Computed values

crystal  space group  system  method  remark  result
monoclinic GeO6Te2  P21/c, #14  (010)-oriented surface, 13.8 Å thick film  revPBE+D3(BJ)  -  ionization energy 6.59 eV
cubic InLi2Lu  Fm-3m, #225  (110)-oriented surface, 4.8 Å thick film  DFT (PBE)  doubtful  DOS near E_F (about ±0.2 eV) 0.482 states/eV per atom
tetragonal barium aluminum tantalate  P4/mmm, #123  Pb_Al, 1 out of 4  DFT (PBE)  -  lattice parameter a 4.057 Å; c lattice constant 8.721 Å; average nearest-neighbor distance at the 6-coordinate dopant site 2.339 Å; ΔV/V (per-atom volumes) 9.101 %
WGeSi  I4mm  -  WC  -  DOS near E_F (about ±0.4 eV) 0.195 states/eV per atom